Computed values

| formula | symmetry | case | functional | remark | result |
|---|---|---|---|---|---|
| Ba2Cu2STeSe | Cm | - | M06-2X | - | theoretical E$_{gap}$ 4.07 eV |
| trigonal Sn$_7$Ge$_4$Si | No. 156 | - | MACE-MPA-0 (machine-learned potential) | - | arithmetic mean of the Voigt and Reuss shear moduli 15.34 GPa; Young's modulus (Voigt–Reuss–Hill average) 41.48 GPa; elastic stiffness coefficient c$_{11}$ 67.51 GPa; elastic stiffness coefficient c$_{12}$ 36.35 GPa; elastic stiffness coefficient c$_{13}$ 33.00 GPa; elastic stiffness coefficient c$_{33}$ 82.92 GPa |
| tetragonal nickel palladium oxide (NiPdO$_2$) | No. 98 | - | r²SCAN | - | heat of formation -0.84 eV/atom |
| rhombohedral Zn$_7$S$_5$SeTe | No. 160 | - | PBEsol | - | mass per unit volume 5.712 g/cm3; mean NN distance 2.516 Å; a 3.616 Å; cell length c 63.49 Å; first-shell ⟨d⟩ at the Zn site 2.555 Å |
| Ba4SeTe3 | Pmmm | -1.6% biaxial strain in the (001) plane | PBEsol | without LO-TO splitting | highest Γ-point phonon frequency 124 cm⁻¹ |
| cubic intermetallic Ni$_3$Al | No. 225 | - | r²SCAN | without LO-TO splitting | highest Γ-point phonon frequency 336 cm⁻¹ |
| tetragonal intermetallic Ni$_2$CuTi | No. 139 | - | PBEsol | - | N(E) within ~0.2 eV of E$_F$ 0.446 states/eV per atom; average electron speed at the Fermi level 3.926 10⁵ m/s; ħω_p (directional average) 4.277 eV; ω$_p$ (basal plane) 3.951 eV; c-axis Drude plasma frequency 4.863 eV; directionally averaged resistivity–mean free path product 12.11 10⁻¹⁶ Ω m² |
| K3NaCu2As2 | Pm | - | PBEsol | doubtful | average electronic part of the relative permittivity 7.697; orientationally averaged refractive index in the long-wavelength limit 2.774 |
| tetragonal YIrPO | No. 129 | - | rMS-RPBEl | - | N(E) within ~0.2 eV of E$_F$ 0.230 states/eV per atom |
| cubic zirconium palladium platinum germanide (Zr$_4$PdPt$_3$Ge$_4$) | No. 215 | - | AM05 | - | volume 19.1 Å³/atom |
| tetragonal cadmium tin selenide (Cd$_3$SnSe$_4$) | No. 121 | - | WC | - | theoretical E$_{gap}$ 0.85 eV |
| orthorhombic LiHSe | No. 40 | - | HSE06 | - | theoretical min. direct gap 3.773 eV |
| tetragonal intermetallic Sc$_3$PdGa$_2$ | No. 123 | - | PET-OMat-S (machine-learned potential) | without LO-TO splitting | highest Γ-point phonon frequency 241 cm⁻¹ |
| MoPt2-type CrNi$_2$ | - | - | PBEsol | without LO-TO splitting | highest Γ-point phonon frequency 290 cm⁻¹ |
| hexagonal Mg$_2$ZnBN$_3$ | No. 194 | - | PET-OMat-S (machine-learned potential) | - | wavenumber of the lowest-lying optical phonon at the Brillouin zone centre (negative if imaginary) 42.42 cm⁻¹ |
| monoclinic ordered Ba$_2$Si$_{0.5}$Ge$_{0.5}$S$_2$Se$_2$ | No. 6 | - | PBEsol | - | electron effective mass m* 0.56 m₀ |
| NaBi2TaO6 | R3 | +3% biaxial strain in the (10-10) plane, other dimensions held | SevenNet-l3i5 (machine-learned potential) | - | strain energy 9.727 meV per atom; mean biaxial stress (tension positive) 3.175 GPa |
| orthorhombic intermetallic CaIrAg | No. 74 | - | PET-OMAD-S (machine-learned potential) | - | arithmetic mean of the Voigt and Reuss shear moduli 48.48 GPa; Young's modulus (Voigt–Reuss–Hill average) 128.0 GPa; Poisson's ratio (Voigt–Reuss–Hill average) 0.320; longitudinal acoustic velocity (polycrystalline average) 4.277 km s⁻¹; shear sound speed (polycrystalline) 2.200 km s⁻¹; elastic Debye temperature θ$_D$ 275.9 K |
| rhombohedral NaSrSeCl | No. 160 | - | MS2 | - | electron effective mass m* 0.36 m₀ |
| Mg3ZnO4 | P-6m2 | +1.5% biaxial strain in the (0001) plane | r²SCAN | - | a 3.529 Å; cell length c 8.352 Å; mass per unit volume 3.730 g/cm3; mean NN distance 2.037 Å; minimum first-shell distance around Mg 2.037 Å; largest Mg–ligand distance in the first coordination shell 2.090 Å |
| tetragonal intermetallic WPt$_3$ | No. 123 | - | r²SCAN | without LO-TO splitting | highest Γ-point phonon frequency 193 cm⁻¹ |
| KCaI2Br | Cmcm | - | PBEsol | - | K$_0$ 18 GPa |
| Ni2PdS4 | Cmmm | at 3 GPa | HSE06 | - | N(E) within ~0.2 eV of E$_F$ 0.372 states/eV per atom |
| Sr2FeO2F2 | I4/mmm | -3.6% uniaxial strain along [110] | TM | - | theoretical E$_{gap}$ 0.00 eV |